Calculated properties

1. antiperovskite Ca3SnO (Pm-3m): optB88-vdW shear modulus (VRH average) 49.31 GPa, modulus of elasticity (Hill average) 115.6 GPa, elastic stiffness constant C11 117.3 GPa, elastic stiffness constant C12 29.50 GPa, elastic stiffness constant C44 53.27 GPa, Poisson's ratio νH in the Hill approximation 0.172